DFT results

vdW-DF-C09 predicts that YScB4 (Pmmm) (remark: doubtful: it includes the strain energy of another functional's geometry) has an energy of mixing from ScB2 and YB2 in the P6/mmm structure of 29.18 meV/atom.